Task: estimate the r2SCAN+U result for NiAlCrO4 [P4122].
Answer: mean on site force constant (Ni) 231 N/m, mean on site force constant (Al) 377 N/m, mean on site force constant (Cr) 387 N/m and mean on site force constant (O) 257 N/m

Q: What does r²SCAN give for copper(II) hexafluorotitanate [P1̄, no. 2]?
A: The mean on site force constant (Cu) is 220 N/m, the mean on site force constant (Ti) is 471 N/m and the mean on site force constant (F) is 133 N/m.

Task: estimate the r²SCAN result for stillwellite-type PrGeBO5 [P31].
Answer: mean on site force constant (Pr) 191 N/m, mean on site force constant (Ge) 619 N/m, mean on site force constant (B) 473 N/m and mean on site force constant (O) 306 N/m

Task: estimate the r²SCAN result for RbLiTeO₃·2H₂O [P1, no. 1].
Answer: mean on site force constant (Rb) 29 N/m, mean on site force constant (Li) 82 N/m, mean on site force constant (H) 236 N/m, mean on site force constant (Te) 550 N/m and mean on site force constant (O) 322 N/m